DFT results

With HSE06 (relaxed in HSE06), we obtain for an interstitial H2O (molecular or as 2 OH) in a-In-Ga-Zn-O with In:Ga:Zn = 2:1:2 (averaged over void-adjacent sites) (remark: a learned potential made the glass; not checked against measurements, and a related check on crystals missed) an energy as two hydroxyls less that as the whole molecule of -0.20 eV.

Calculations on a substrate-free GeO2 film (tetragonal rutile, P42/mnm) with (100) orientation and 5 layers of cations (unpassivated) with r²SCAN+rVV10 (remark: not checked against measurements) yield an effective coordination number in cation layer 1 (counted from the surface, mean of both faces) of 4.8, an effective coordination number in cation layer 2 (counted from the surface, mean of both faces) of 6.0 and an effective coordination number in cation layer 3 (counted from the surface, mean of both faces) of 6.0.

Calculations on aqueous-phase [NbF4(OH)(H2O)] (geometry: distorted octahedral, multiplicity: 1) with ωB97M-V/SMD//B3LYP-D4 with no outer waters yield a HOMO energy of -12.674 eV, a LUMO energy (may be a diffuse state) of -0.085 eV, a continuum solvation energy of -80.7 kJ/mol and a dipole moment of 1.82 D.

Calculations on the reaction Cl* + H* → HCl(g) (recombinative desorption) at the two atoms of the upper terrace's last dimer (Si-Cl and Si-H) on stepped Si(001)-(2×1) (rebonded SB steps, otherwise clean) (4.73 nm² simulation cell) with HSE06-D3(BJ)//r²SCAN+rVV10 (remark: not checked against measurements; a structure isn't fully relaxed; its electronic state is in doubt; other bonds change too; the steps were kept buckled, though a level form with spins is lower in some methods) yield a desorption energy of the gaseous product of 0.12 eV.

Calculations on C14 MoBe2 (P63/mmc) (r2SCAN structure) with GGA-PBEsol yield a mean Fermi velocity of 4.43 ×10⁵ m/s.

With r²SCAN, we obtain for polar orthorhombic (Pca21) HfO2 with La on 6.25% of the cation sites, Gd on 6.25% of the cation sites and compensating vacancies on 3.12% of the O sites (stress-free, one quasi-random Hf28La2Gd2O62 cell, uniform polarization reversal through the tetragonal structure) (remark: not checked against measurements; includes an atom's hop to another site) a switching barrier of 31.5 meV per formula unit, an energy of the reversed state relative to the start, with the dopants left in place of 5.4 meV per formula unit and a spontaneous polarization (half the charge switched along c) of 36.3 μC/cm².

With r²SCAN, we obtain for a Zn atom (bonded to 4 O; 3.71 Å from the defect) at an O vacancy (charge +2; the missing O was bonded to 2 In and 1 Ga; nearest metals In at 2.2 Å, Ga at 2.5 Å, Zn at 3.2 Å, Zn at 3.3 Å and In at 3.3 Å) in amorphous indium gallium zinc oxide with an atomic ratio of In:Ga:Zn = 5:1:6 (remark: not checked against measurements; a learned potential made the glass; includes a lasting rearrangement of the glass; without the cell's charged background, about 0.2 eV higher per unit of positive charge; with the core hole its sign may differ) an initial-state Zn 1s binding-energy shift (relative to its element's mean in the defect-free film) of 0.30 eV and an initial-state Zn 1s binding-energy shift (relative to the same atom without the defect) of 0.09 eV.

With transition-state theory on optB88-vdW//r²SCAN+rVV10, we obtain for H2 adsorbed on a full inhibitor layer of hexafluoroacetylacetone (enol) (bound by Hhfac → C5HO2F6* + ½ H2; 2.0 per nm²) on bare W(110) slab (surface cell area 1.48 nm², p = 10 Pa) (remark: r2SCAN+rVV10 missed its lab check on layers' densities and losses; the adsorbed molecule has a nearly broken bond) a log10 of the equilibrium fractional coverage by the intact molecule, ignoring reactions (250 °C) of -6.3.